Calculated properties

monoclinic AgIn in #12, +1.5% biaxial strain in the (001) plane | r²SCAN | volume per atom: 21.5 Å³/atom
hexagonal VReS2Te2 in #187, +1% biaxial strain in the (0001) plane | PBE+D3(BJ) | volume per atom: 19.1 Å³/atom